Computed values

According to HSE06 on r²SCAN geometries, an O atom (bonded to 1 In, 1 Ga and 1 Zn at 1.81 to 2.08 Å) in non-crystalline In–Ga–Zn oxide with [In]:[Ga]:[Zn] = 5:1:6 (defect-free, quenched sample 4) (remark: such values missed their lab check; a learned potential made the glass) has a quadrupole coupling C_Q of ¹⁷O of 5.48 MHz.
At the ωB97M-V//ωB97X-D3(BJ) level, cleavage of free C₄H₂⁺ into CHCC and CH with the charge remaining on CHCC (parent molecule: butadiyne) (remark: not checked against measurements) shows a dissociation energy at 0 K of 7.92 eV.
At the r²SCAN+rVV10 level, Pmn21-HfO₂ (polar orthorhombic) as a freestanding (101) slab 5 cation layers thick (indexed on a 3.4 × 5.1 × 3.8 Å cell, bare, faces named by its polarization as cut) (remark: not checked against measurements; the film left that phase as it relaxed, and what it became depends on the search) shows a spacing between cation layers 1 and 2 (counted from the polarization's positive face) of 2.649 Å, a spacing between cation layers 2 and 3 (counted from the polarization's positive face) of 2.649 Å, a spacing between cation layers 3 and 4 (counted from the polarization's positive face) of 2.627 Å and a spacing between cation layers 4 and 5 (counted from the polarization's positive face) of 2.718 Å.
According to RPBE on r²SCAN geometries, one impact of a neutral 25 eV Ar atom on bare Mo(110) (incident along the normal, aimed at a point 0.1 Å from the middle of the widest gap between the top atoms, on a line that passes 1.56 Å from Mo at the top and 1.72 Å from Mo at the top, slab at 0 K, at the moment of the greatest force on the projectile) (remark: not checked against measurements; one trajectory, not a mean) has a potential energy (relative to the slab at rest and the projectile far away) of 14.65 eV.
According to PBE0-D3(BJ)//ωB97X-D3(BJ), the gas-phase dissociation SeH(vinyl) → Se(vinyl) + H (remark: not checked against measurements) has a bond dissociation energy at 0 K of 3.00 eV.
At the r²SCAN level, an O atom (bonded to 2 Ga and 1 Zn; 2.78 Å from the defect) at interstitial H (charge -1; as H on metal; nearest metals Ga at 1.5 Å, Ga at 2.0 Å, Ga at 3.2 Å, Zn at 3.3 Å and Ga at 3.6 Å) in amorphous Ga-Zn mixed oxide with a molar Ga-to-Zn ratio of 5:1 (remark: not checked against measurements; a learned potential made the glass; usually not the lowest form at this charge; includes a lasting rearrangement of the glass; without the cell's charged background, about 0.2 eV higher per unit of positive charge; with the core hole its sign may differ) shows an initial-state O 1s binding-energy shift (relative to its element's mean in the defect-free film) of 0.33 eV and an initial-state O 1s binding-energy shift (relative to the same atom without the defect) of 0.16 eV.
According to LAK, hexagonal As7 Lu2 Ni12 [No. 174] (r2SCAN structure) has a mean Fermi velocity of 2.22 ×10⁵ m/s.
At the scalar-relativistic MP2 level, a free pair of neutral aluminum and gallium atoms (lowest electronic state found, relative to the separate atoms) (remark: not checked against measurements) shows an interaction energy (1.1 Å apart) of 41.64 eV, an interaction energy (1.2 Å apart) of 28.18 eV, an interaction energy (1.3 Å apart) of 19.26 eV, an interaction energy (1.4 Å apart) of 13.13 eV, an interaction energy (1.5 Å apart) of 8.800 eV and an interaction energy (1.6 Å apart) of 5.473 eV.